Computed values

With DFT (LDA), we obtain for Sc substituting for Ta in TaIrSi (Pnma) (1 in 8) a density of states within about 0.4 eV of the Fermi energy of 0.398 states/eV per atom.